DFT results

Formula; Space group; System; Method; Remark; Result
a 3-atom Nb cluster on bare MgO(100); -; lowest form found, unreacted with the surface; rev-vdW-DF2; the same calculation in r2SCAN+rVV10 missed its lab check; "energy gain per atom on clustering of isolated adatoms (positive if clustering is favourable) 2.44 eV; dissociation energy for loss of one atom as an isolated adatom 2.99 eV; E/atom above the bulk metal 3.25 eV"
niobium interstitial in hydrogenated silicon nitride glass (SiN:H), 20 at.% hydrogen; -; ensemble mean over amorphous models, lowest-energy site in each; PBEsol on r2SCAN geometries; "not checked against measurements; the glass is a bond-switching model; the guest binds to a flaw of the glass in some cells; this method may prefer other sites"; charge-state transition level (+2/+3) referenced to the VBM 0.37 eV
SiH3SiH2SiH2 adsorbed on the mixed cobalt/silicon-terminated (100) face of CoSi already covered with 3.4 CH2CHCH2 species per square nanometer; -; cell cross-section 1.17 nm^2; rev-vdW-DF2; "this method missed its lab check on clean surfaces; the layer rearranges into a higher form than its reference, and a lower one may exist; an adsorbate has partly split; an adsorbed state may be short-lived"; E_ads − E_ads(clean surface), positive if weaker 2.15 eV
amorphous In-Ga-Zn oxide (In:Ga:Zn = 1:2:1); -; O atom (neighbours Zn at 1.92 Å (which has 4 O), Ga at 1.99 Å (5 O), Ga at 2.09 Å (6 O), In at 2.18 Å (6 O)), defect-free, quenched sample 8; HSE06 ΔSCF on r2SCAN geometries; "not checked against measurements; a learned potential made the glass"; EB(O 1s) − ⟨EB(O 1s, defect-free film)⟩ -0.27 eV
cubic HfN; Fm-3m, no. 225; free-standing (110) slab, 0.48 nm thick,, at 300 K, for charge transport in the [001] direction in a slab of 3 atomic planes; DFT-r2SCAN; "not checked against measurements; magnetic here, unlike the bulk, perhaps spuriously"; "ballistic conductance per unit width at E − EF = -0.2 eV 2.38 G₀/nm; ballistic conductance per unit width at E − EF = -0.1 eV 2.65 G₀/nm; ballistic conductance per unit width at E − EF = +0.1 eV 3.23 G₀/nm; ballistic conductance per unit width at E − EF = +0.2 eV 3.84 G₀/nm"
rhombohedral BaTiO3; R3m; Ru on Ba's site; DFT-HSE06; a further charge may be stable; q_max (stable charge states) 4 e
cleavage of the Si–O bond by aqueous F⁻ in the SiF3-OSiH3 cluster model of SiO2; -; 4 additional explicit water molecules, 1 M etchant, associative mechanism; r2SCAN-D4/SMD//B3LYP-D4; this method missed its lab check; Gibbs free energy of the product complex relative to the separated reactants at 25 °C -30.8 kJ/mol
amorphous oxide of In and Ga in the atomic ratio 1:5; -; "O atom (bonded to 3 Ga; 3.69 Å from the defect) at an O vacancy holding one H (charge -1; as H on metal; the missing O was bonded to 1 In and 2 Ga; nearest metals Ga at 1.3 Å, Ga at 2.0 Å, In at 2.2 Å, Ga at 3.5 Å and Ga at 3.6 Å)"; HSE06 on r2SCAN geometries; "such values missed their lab check; a learned potential made the glass; metals trap two of the electrons, and in HSE06 such forms are almost never as stable as charge +1"; ¹⁷O QCC (C_Q) 4.94 MHz
α-cristobalite SiO2(101) with 4.9 single silanols per nm²; -; "reaction O-SiMeCl2* + NH3 → O-SiMeCl(NH2)* + HCl (co-reactant's ligand exchange; following O-H* + SiMeCl3 → O-SiMeCl2* + HCl; the grafted Si is bonded to one O of the surface), 1.63 nm² cell"; rev-vdW-DF2//r2SCAN+rVV10; r2SCAN+rVV10 missed its lab check on barriers; "activation energy from the adsorbed state 0.70 eV; transition state energy ETS referenced to the non-interacting reactants -0.04 eV; backward barrier from an intermediate 0.44 eV; overall ΔE‡ including the desorption step (greatest rise from any state to any that follows it) 0.88 eV"
substitutional Ge on the Ga site at the 180° domain wall lying in the (21-30) plane of wurtzite GaN; -; array of kinks spaced 2.5 cells apart on an IDB*, wall moves as the kinks move, defect of charge +1, wall area 87 Å²/defect; LDA on r2SCAN+rVV10 geometries; "not checked against measurements; uncorrected for its images' field, which can attract the wall"; "activation energy of the single wall step that crosses the defect, taken in the easier direction 1.289 eV; ΔE‡ of the domain-wall step through the defect, harder direction 1.290 eV; overall energy barrier for the domain wall to pass the defect, easier direction 1.290 eV; overall barrier to wall passage through the defect, higher-barrier direction 1.354 eV"
amorphous oxide of In and Zn in the atomic ratio 1:5; -; "O atom (neighbours Zn at 1.94 Å (which has 4 O), Zn at 1.95 Å (4 O), In at 2.11 Å (5 O); 3.9 Å from the defect) at an O vacancy (charge 0; the missing O was bonded to 1 In and 3 Zn; nearest metals Zn at 1.6 Å, Zn at 2.1 Å, Zn at 2.3 Å, In at 2.6 Å and Zn at 3.3 Å), 1 eV smearing, energy calibration from the experimental ZnO peak position"; LAK with a full core hole on r2SCAN geometries; "not checked against measurements; a learned potential made the glass"; "O K-edge XANES peak height (absolute cross section, peak 1 of 3) 0.82 Mb; O K-edge XANES peak height (absolute cross section, 2nd of 3 peaks) 0.80 Mb; σ_abs at the 3rd of 3 O K-edge peaks 0.36 Mb"
free-standing (100) slab of polar orthorhombic (Pca21) HfO2 with 6 cation layers; -; P ∥ c, bare 1×2 slab cell, 1 Y-for-Hf substitution(s) and 1 H interstitial(s) per 51 Å², dopants in the cation layer just below the surface; one-shot HSE06 on r2SCAN+rVV10 orbitals and geometries; "not checked against measurements; includes a move of the H to the surface"; solution energy for uptake of bixbyite Y2O3 and H2O and release of monoclinic HfO2 -0.717 eV per Y
the reaction Co(acac)2* → Co(CH3C(O)CHC(CH2)O)(acac)* + H* on Si-terminated CoSi2(111) precovered with 5.4 Cl per nm²; -; 1.49 nm² cell, acac: acetylacetonate; harmonic transition-state theory on r2SCAN+rVV10//rev-vdW-DF2; "the same calculation in rev-vdW-DF2 missed its lab check on clean surfaces' barriers; may be too fast, as any rise to the separated fragments isn't counted; may be bound too weakly, as this method favours another spin"; "log10(kf/s⁻¹) at 200 °C 7.3; log10(kf/s⁻¹) at 300 °C 8.0; log10(kf/s⁻¹) at 400 °C 8.5; log₁₀ of the reaction probability per gas-surface collision at 300 °C, without blocking by the layer 0.0"
oxygen vacancy with incorporated fluorine near the interface between amorphous Al2O3 and the amorphous SiO2 beneath it; -; 2.1 Å from interface 1 on the amorphous Al2O3 side; DFT-HSE06; one site in one model; "net spin magnetic moment in charge state +1 0.00 μB; shortest bond distance from the F atom, to a neighbouring Al, charge state +1 1.765 Å; Q(F) from IAO analysis, charge state +1 -0.49 e"
amorphous InGaZnO4 with 6.9 OH per nm²; -; "band of the bend of OH bonded to Ga and In (mixed with the bend of OH bonded to two Zn; the 3rd highest in wavenumber of 4 such; one mode per cell) at the reacting site before the step O-H* + MoO2Cl2 → O-MoO2Cl* + HCl, 1.2 nm² cell"; DFT-PBEsol; "not checked against measurements; one small patch, and a learned potential made the glass; rough, from few k-points"; absolute IR intensity A per cell (E ∥ surface, both directions summed) 80 km/mol
Ta(110) (clean surface); -; "F atom (bonded to 3 Ta of the surface; one of 2 alike) of reacted MoF6 (split into F4Mo (on Ta) and 2 × F (on Ta)), adsorbate coverage of 0.81 per nm²"; r2SCAN ΔSCF on r2SCAN+rVV10 geometries; "its lab check passed, but had no case like this; other products may be lower"; EB(F 1s) (EF = 0, calibrated to one experimental line) 685.29 eV